{"formula": "Bi2InS4Cl", "sg": "C2/m", "xc": "r2SCAN", "θ_D^el [K]": 201.8}
{"formula": "Pb3ZnSSe3", "sg": "Cm", "case": "on the lattice of Pb3CdSSe3", "xc": "r2SCAN", "θ_D^el [K]": 159.0}
{"formula": "Ni2AgSb", "sg": "P4/mmm", "xc": "HSE06", "θ_D^el [K]": 270.4}
{"formula": "CsLiTeBr4Cl2", "sg": "C2", "xc": "r2SCAN", "θ_D^el [K]": 116.4}
{"formula": "K2FeSe2", "sg": "Ibam", "xc": "r2SCAN", "θ_D^el [K]": 198.9}
{"formula": "Mg3ZnSe2Te2", "sg": "Pmm2", "xc": "r2SCAN", "θ_D^el [K]": 227.8}
{"formula": "NaLaIn2I6", "sg": "R3", "xc": "PBEsol", "θ_D^el [K]": 79.80}
{"formula": "RhPt5", "sg": "Cmmm", "case": "on the lattice of RhRu5", "xc": "r2SCAN", "θ_D^el [K]": 331.4}
{"formula": "CaSnTeO6", "sg": "P312", "xc": "PBEsol", "θ_D^el [K]": 435.6}
{"formula": "AlAsO4", "sg": "C2221", "case": "on the lattice of GaAsO4", "xc": "PBEsol", "θ_D^el [K]": 353.5}
{"formula": "Au4Ag3", "sg": "Immm", "xc": "PBEsol", "θ_D^el [K]": 191.1}
{"formula": "Li2RaTiSe4", "sg": "I-42m", "xc": "PBEsol", "θ_D^el [K]": 188.7}
{"formula": "Al3S4", "sg": "Cmmm", "xc": "PBEsol", "θ_D^el [K]": 539.4}
{"formula": "Li3BrI2", "sg": "Imm2", "xc": "LDA", "θ_D^el [K]": 127.0}
{"formula": "CoPS", "sg": "Pmn2_1", "xc": "PET-OMat-S (machine-learned potential)", "θ_D^el [K]": 629.8}
{"formula": "Ta5Ni", "sg": "Cmmm", "xc": "EAM (force field)", "θ_D^el [K]": 225.0}